Computed values

r²SCAN with HSE06 band edges run on BeSnP2 (space group I-42d), interstitial Sn finished: unpaired electrons (charge +3) = 1, unpaired electrons (charge +2) = 0.00, unpaired electrons (charge 0) = 0.00
r²SCAN with HSE06 band edges run on Be₂Ge₂As₃P (space group C2), nickel substituting for germanium (Ni_Ge) finished: unpaired electrons (charge 0) = 0.00, unpaired electrons (charge -1) = 3, unpaired electrons (charge -2) = 2
r²SCAN with HSE06 band edges run on monoclinic ZrO₂, magnesium interstitial (Mgᵢ) (remark: further charges may be stable) finished: unpaired electrons (charge +2) = 0.00, unpaired electrons (charge +1) = 1
r²SCAN with HSE06 band edges run on Li2TaNbO6 (space group R3), O vacancy, site 9b at 0.05 0.34 0.78 (remark: further charges may be stable) finished: unpaired electrons (charge +2) = 0.00, unpaired electrons (charge +1) = 1, unpaired electrons (charge 0) = 0.00
r²SCAN+rVV10 with HSE06 band edges run on CuAsO₄ (space group C2/m), tungsten substituting for arsenic (W_As) (remark: further charges may be stable) finished: unpaired electrons (charge +1) = 0.00, unpaired electrons (charge 0) = 1
r²SCAN+rVV10 with HSE06 band edges run on ordered WSe₀.₅S₁.₅ (space group Pm), fluorine substituting for sulfur (F_S), Wyck. 1b, frac. coords. -0.0 0.5 0.75 finished: unpaired electrons (charge +1) = 0.00, unpaired electrons (charge 0) = 1, unpaired electrons (charge -1) = 0.00
r²SCAN with HSE06 band edges run on skutterudite Ge₃Ir₂S₃, iridium monovacancy (V_Ir), frac. coords [0.0, 0.5, 0.75], Wyckoff symbol 18f (remark: further charges may be stable) finished: unpaired electrons (charge 0) = 1, unpaired electrons (charge -1) = 0.00, unpaired electrons (charge -2) = 1, unpaired electrons (charge -3) = 0.00
r²SCAN+rVV10 with HSE06 band edges run on MgZnSe2 (space group R3m), Li on Zn's site (remark: further charges may be stable) finished: unpaired electrons (charge 0) = 1, unpaired electrons (charge -1) = 0.00